- polar orthorhombic HfO2 (Pca21), Ta(Hf)-Si(Hf) pair, charge -2, spin 1/2, about C1 symmetry, nucleus: O with 3 Hf at 2.09 to 2.25 Å and 1 Ta at 2.21 Å, 2.21 Å from the atom with the most spin: r2SCAN on HSE06 geometries (remark: the electron may be partly the host's own) e²qQ/h for ¹⁷O -1.76 MHz, net unpaired spin inside the atomic Voronoi polyhedron 0.036 electrons
- zircon-type HfSiO4, P(Si)-P(Si) pair, charge +1, spin 1/2, about C1 symmetry, nucleus: O with 1 P at 1.60 Å and 2 Hf at 2.23 to 2.29 Å, 1.6 Å from the atom with the most spin: r2SCAN on HSE06 geometries (remark: this charge is never the stable one) e²qQ/h for ¹⁷O -5.76 MHz, net unpaired spin inside the atomic Voronoi polyhedron 0.026 electrons
- alpha-Al2O3 (R-3c), Mg(Al)-F(O) pair, charge -1, spin 1/2, about C1 symmetry, nucleus: O with 4 Al at 1.85 to 1.98 Å, 1.87 Å from the atom with the most spin: r2SCAN on HSE06 geometries (remark: this charge is never the stable one) e²qQ/h for ¹⁷O 2.12 MHz, net unpaired spin inside the atomic Voronoi polyhedron 0.060 electrons
- alpha-quartz SiO2 (P3221), Sn(Si)-Ge(Si) pair, charge -1, spin 1/2, about C1 symmetry, nucleus: O with 1 Si at 1.59 Å and 1 Sn at 2.02 Å, 2.02 Å from the atom with the most spin: DD-PBE0 on HSE06 geometries (remark: a lower, rearranged state exists; the sign means little, as η is near 1) e²qQ/h for ¹⁷O 3.79 MHz